Simulation summary

| Compound | System | Theory | Remark | C_Q (e²qQ/h) of ¹⁷O [MHz] |
|---|---|---|---|---|
| In-Zn-O in the amorphous phase (In:Zn at. ratio 1:3) | O atom (bonded to 3 In and 1 Zn; 3.19 Å from the defect) at an O vacancy (charge +2; the missing O was bonded to 2 In and 2 Zn; nearest metals In at 2.1 Å, Zn at 2.6 Å, Zn at 2.6 Å, In at 2.7 Å and Zn at 3.2 Å) | HSE06 on r²SCAN geometries | such values missed their lab check; a learned potential made the glass; includes a lasting rearrangement of the glass | 4.00 |